Calculated properties

[r2SCAN+rVV10] RhMn2Te6 (space group P-31m, no. 162): formation energy = -0.41 eV per atom
[r2SCAN+U] NbNiCsO2F4 (space group C2, no. 5): nearest neighbours (Nb–O) = 1.78 Å, nearest neighbours (Ni–F) = 1.99 Å, nearest neighbours (Ni–O) = 1.99 Å, nearest neighbours (Nb–F) = 2.00 Å, nearest neighbours (Cs–F) = 3.11 Å